Simulation summary

NZr3 (P-31c) was studied in r²SCAN, where its calculated band gap equals 0.00 eV.
Mg2YAg (F-43m) was studied in OFR2, where its calculated band gap equals 0.00 eV.
Within HSE, the Bi3SbTe6(0 1 0) surface (P2_1/m) (6.5 Å film) (remark: doubtful: the run may have ended in a false, metastable or unconverged electronic or spin state) is found to have a calculated band gap of 0.00 eV.
Within r²SCAN, Hf2FeCu (Fm-3m) is found to have a calculated band gap of 0.00 eV.
the TaTiW2(1 1 0) surface (F-43m) (4.5 Å film) was studied in HSE12s+SOC, where its calculated band gap equals 0.00 eV.
Experiment gives ZrSe2 (C6 (CdI2 type), P-3m1) an optical gap of 1.2 eV (298 K). Within r2SCAN+D3(BJ)-ATM, ZrSe2 (zirconium diselenide) (R-3m) is found to have a calculated band gap of 0.59 eV.
the KNaO5SmTa(1 0 0) surface (P4/nmm) (5.7 Å film) was studied in HSE, where its calculated band gap equals 4.09 eV.
Within GGA-PBEsol, the CGa2Ta4(1 0 0) surface (Pbam) (3.6 Å film) is found to have a calculated band gap of 0.00 eV.
A (001) slab of Al2CoNi2 (about 7 Å thick (on the ordered crystal's own axes), with Pt for the outermost Ni) was studied in TASK, where its calculated band gap equals 0.00 eV.
AuCs2CuSSe (P1) was studied in HSE, where its calculated band gap equals 2.50 eV.
Within HISS, the (010) surface of Ti2CoNiSi2 (Pmc21) (13.8 Å film) is found to have a calculated band gap of 0.00 eV.
Within HSE, the PdPtZr6(1 0 0) surface (I4/mmm) (11.7 Å film) is found to have a calculated band gap of 0.00 eV.
Within HSE03, the (100) surface of NbW4 (C2/m) (19.4 Å film) is found to have a calculated band gap of 0.00 eV.
Within r²SCAN, the (100) surface of Al2TeSe4 (I4/m) (11.2 Å film) is found to have a calculated band gap of 1.16 eV.
Within GGA-PBEsol, Al4CoCuNiPt (I4mm) is found to have a calculated band gap of 0.00 eV.
Within DFT-LDA, Te4Ti3 (C2/m) is found to have a calculated band gap of 0.00 eV.
In the lab, In2S3 (β, I41/amd) shows a band gap of 2.0 eV (direct). In2S3 (Pbam) was studied in r2SCAN+D3(BJ)-ATM, where its calculated band gap equals 1.68 eV.
Within HSE, the NiS2Te(11-20) surface (R-3m) (5.1 Å film) is found to have a calculated band gap of 0.00 eV.
Within r²SCAN, CoCu2Ni2 (C2) is found to have a calculated band gap of 0.00 eV.
Within r2SCAN+rVV10, the La2Ni2O5(1 0 1) surface (P4_2/m) (8.3 Å film) is found to have a calculated band gap of 0.69 eV.
Within HISS, a (111) film of WMo (about 7 Å thick, with Nb for the outermost W) is found to have a calculated band gap of 0.00 eV.
Within WC, Cu2MnS4Si (I-42m) is found to have a calculated band gap of 0.73 eV.
Within HSEsol, the NiO6PtSr2(11-20) surface (R-3) (5.6 Å film) is found to have a calculated band gap of 1.17 eV.
AgLaO8Se2 (P-3m1) was studied in ωB97X, where its calculated band gap equals 8.94 eV.